Calculated properties

r²SCAN+D4 predicts that the orthorhombic HgLaSb (010) surface (Cmcm, No. 63) has a work function of 4.3 eV. r2SCAN predicts that the (110) surface of Pd6SiSb (Pmc21) has a work function of 4.7 eV. r2SCAN gives the rhombohedral Be8Cu3Co (11-20) surface (R3m, No. 160) a work function of 4.5 eV. r2SCAN predicts that the hexagonal Ru3LaB2 (10-11) surface (P6/mmm, No. 191) has a work function of 3.5 eV. r2SCAN gives the orthorhombic ZrSb (112) surface (Cmcm, No. 63) a work function of 3.9 eV. r2SCAN gives the (102) surface of RbMnZnAs2 (Pnma) a work function of 3.2 eV. r2SCAN gives the monoclinic V2Hf2Si3 (320) surface (P21/c, No. 14) a work function of 4.3 eV. r2SCAN gives the monoclinic Ga3Ni2Li2 (010) surface (C2/m, No. 12) (spin-unpolarized) a work function of 3.1 eV. r2SCAN predicts that the cubic TiScN2 (100) surface (Fd-3m, No. 227) has a work function of 2.4 eV. PBEsol predicts that the trigonal WTaHf3Si3N (21-30) surface (P-31m, No. 162) has a work function of 4.5 eV. r2SCAN gives the tetragonal Ni2NaGe2 (105) surface (I4/mmm, No. 139) (spin-unpolarized) a work function of 3.6 eV. r2SCAN predicts that the tetragonal Sn3Pt2Mg (112) surface (P-4m2, No. 115) has a work function of 4.4 eV. r2SCAN gives the (001) surface of V4ZnSi7 (C2/c) a work function of 4.2 eV. r2SCAN gives the (100) surface of MoPt (Pmma) a work function of 5.1 eV. r2SCAN predicts that the (0001) surface of Ta2Pd2C (P-3m1) has a work function of 4.0 eV. r2SCAN predicts that the (100) surface of LuHfN2 (I41/amd) has a work function of 1.7 eV. r2SCAN gives the tetragonal Al5Ru8Ta3 (102) surface (I4/mmm, No. 139) a work function of 4.7 eV. r2SCAN predicts that the tetragonal Al2Nb3C2 (110) surface (I4/mmm, No. 139) has a work function of 3.7 eV. r²SCAN+rVV10 gives the orthorhombic Ag2Pt (010) surface (Immm, No. 71) a work function of 4.4 eV. r²SCAN+rVV10 predicts that the (111) surface of PtTe4 (C2/m) has a work function of 4.9 eV. r2SCAN gives the orthorhombic CoTaB3 (010) surface (Cmcm, No. 63) (spin-unpolarized) a work function of 5.0 eV. r2SCAN gives the rhombohedral BiSc2Sb (10-14) surface (R-3m, No. 166) a work function of 4.2 eV. r²SCAN+rVV10 predicts that the TiSi2-type titanium digermanide (111) surface has a work function of 4.5 eV. r2SCAN gives the tetragonal Cr5B3 (213) surface (I4/mcm, No. 140) (spin-unpolarized) a work function of 4.7 eV. As measured, Cr5B3 (I4/mcm) has a work function of 2.72 eV (extrapolated to 0 K from linear high-temperature dependence).